DFT results

DFT-r2SCAN predicts that intermetallic CrCuAu6 (P4/mmm) has a volume magnetization μ0M of 0.40 T and a spin polarisation P(EF) of -20 %. r²SCAN+rVV10 predicts that YIn2Bi (P4/mmm) has a volume-normalized absorption cross section of a small nanosphere in water (400–700 nm) of 13 μm²/μm³ and a volume-normalized absorption cross section of a small nanosphere in water (700–1350 nm) of 3.2 μm²/μm³. DFT-r2SCAN gives intermetallic Ca6Au5 (Immm) an interband part of Im ε(ω) at a photon energy of 0.5 eV of 107, an interband part of Im ε(ω) at a photon energy of 0.75 eV of 52, an interband part of Im ε(ω) at a photon energy of 1 eV of 24, an interband part of Im ε(ω) at a photon energy of 1.25 eV of 15, an interband part of Im ε(ω) at a photon energy of 1.5 eV of 8.1 and an interband part of Im ε(ω) at a photon energy of 2 eV of 2.9. DFT-r2SCAN predicts that intermetallic YNiAl4 (Cmcm) has a real part ε1 of the complex permittivity for 633 nm light of 0.61 and an imaginary part of the dielectric function at 633 nm of 24.